Simulation summary

compound, case, method, remark, free energy of the pre-reaction complex with respect to the isolated reactants at 25 °C [kJ/mol], "relative Gibbs energy of TS1 (Si-F formation, 25 °C, separated reactants taken as zero) [kJ/mol]", Gibbs free energy of the first intermediate (adduct) relative to the separated reactants at 25 °C [kJ/mol], "G_rel(TS2) at 25 °C (Si–Ge bond rupture, isolated reactants = 0) [kJ/mol]", "relative free energy of the bond-cleaved second intermediate bearing a new group on its center (25 °C, sum of isolated reactants set to zero) [kJ/mol]", "relative Gibbs energy of the third transition state (hydrogen transfer, 25 °C, separated reactants = 0) [kJ/mol]"
Si–Ge bond cleavage in SiH(GeH3)(OH)-GeH3 (a cluster model of SiGe) by F⁻ in aqueous solution, "3 further explicit waters, etchant at 1 mol/L, associative path", PBE0-D3(BJ)/SMD//B3LYP-D4, this method missed its lab check, 17.7, 43.4, 30.3, 41.4, 36.5, 40.8